Simulation summary

Crystal  System  Functional  Remark  Result
elementary step CH$_{2}$CHCHCH* → CHCHCHCH* + H* on Si-terminated MoSi$_{2}$(10$\bar{1}$1) (hexagonal phase)  -  harmonic transition-state theory on r²SCAN+rVV10//rev-vdW-DF2  the same calculation in rev-vdW-DF2 missed its lab check on barriers; the barrier may be far too high, as the path may not begin at the reactant's lowest pose  log10 of the forward rate constant in s⁻¹ (200 °C) 5.9; log10 of the forward rate constant in s⁻¹ (300 °C) 7.1; log10 of the forward rate constant in s⁻¹ (400 °C) 7.9; log10 of the backward rate constant in s⁻¹ (300 °C, per site at unit coverages) 4.1
surface step Ti(NH)I$_{3}$* + H* → Ti(NH)I$_{2}$* + HI* on the N/Ti-terminated (100) face of TiN  -  harmonic transition-state theory on r²SCAN+rVV10//rev-vdW-DF2  the same calculation in rev-vdW-DF2 missed its lab check on barriers; only an estimate, as no saddle converged  log10 of the forward rate constant in s⁻¹ (200 °C, per site at unit coverages) -6.7; log10 of the forward rate constant in s⁻¹ (300 °C, per site at unit coverages) -3.2; log10 of the forward rate constant in s⁻¹ (400 °C, per site at unit coverages) -0.8; log10 of the backward rate constant in s⁻¹ (300 °C, per site at unit coverages) 12.5
F transfer from adsorbed Al(N(CH$_{3}$)$_{2}$)2F to the Al-terminated RuAl(100) surface to leave adsorbed Al(N(CH$_{3}$)$_{2}$)2  -  harmonic transition-state theory on optB88-vdW//rev-vdW-DF2  the same calculation in rev-vdW-DF2 missed its lab check on barriers  log10 of the forward rate constant in s⁻¹ (200 °C) 1.1; log10 of the forward rate constant in s⁻¹ (300 °C) 3.3; log10 of the forward rate constant in s⁻¹ (400 °C) 4.8; log10 of the backward rate constant in s⁻¹ (300 °C, per site at unit coverages) 9.9; log10 of the reaction probability per collision from the gas (300 °C) 0.0
reaction IrCp(CO)2* → IrCp(CO)* + CO* on Ir(211)  -  harmonic transition-state theory on RPBE//rev-vdW-DF2  a pose with a barely broken bond is lower; it probably has a faster way to split  log10 of the forward rate constant in s⁻¹ (200 °C) 12.9; log10 of the forward rate constant in s⁻¹ (300 °C) 13.0; log10 of the forward rate constant in s⁻¹ (400 °C) 13.0
NH$_{3}$* → NH$_{2}$* + H* on Rh(111) precovered with 2.0 CH$_{2}$CHCH$_{2}$/nm²  lateral cell area: 1.01 nm²  harmonic transition-state theory on rev-vdW-DF2  this method missed its lab check on clean surfaces' barriers  log10 of the forward rate constant in s⁻¹ (200 °C) 1.7; log10 of the forward rate constant in s⁻¹ (300 °C) 3.6; log10 of the forward rate constant in s⁻¹ (400 °C) 5.1; log10 of the backward rate constant in s⁻¹ (300 °C, per site at unit coverages) 3.5; log10 of the reaction probability per collision from the gas (300 °C, if the layer doesn't block it) -4.6
splitting of chemisorbed CH$_{3}$N into adsorbed CH$_{2}$N and a hydrogen adatom on Si-terminated C54-type TiSi$_{2}$(111)  -  harmonic transition-state theory on RPBE//rev-vdW-DF2  -  log10 of the forward rate constant in s⁻¹ (200 °C) 0.5; log10 of the forward rate constant in s⁻¹ (300 °C) 2.6; log10 of the forward rate constant in s⁻¹ (400 °C) 4.1; log10 of the backward rate constant in s⁻¹ (300 °C, per site at unit coverages) 8.7
dissociation of CH$_{3}$* into CH$_{2}$* and H* on the Si-terminated HfSi(210) surface (lattice parameters b < c < a)  -  harmonic transition-state theory on r²SCAN+rVV10//rev-vdW-DF2  the same calculation in rev-vdW-DF2 missed its lab check on barriers  log10 of the forward rate constant in s⁻¹ (200 °C) 4.8; log10 of the forward rate constant in s⁻¹ (300 °C) 6.3; log10 of the forward rate constant in s⁻¹ (400 °C) 7.3; log10 of the backward rate constant in s⁻¹ (300 °C, per site at unit coverages) 3.7
the reaction SiFI* → SiF* + I* on Ni-terminated δ-Ni2Si(100) (axes b < a < c)  -  harmonic transition-state theory on rev-vdW-DF2  this method missed its lab check on barriers; an adsorbate has partly split; the saddle is mainly another motion than the bond's breaking  log10 of the forward rate constant in s⁻¹ (200 °C) 9.6; log10 of the forward rate constant in s⁻¹ (300 °C) 10.1; log10 of the forward rate constant in s⁻¹ (400 °C) 10.4